At the r²SCAN level, monoclinic CoMo₂Si₂ (C2/m) shows an average distance from the Mo site to its first coordination shell of 2.660 Å.
At the PBEsol level, monoclinic TiMo₂NiSi₄ (Pm) shows an average distance from the Mo site to its first coordination shell of 2.783 Å.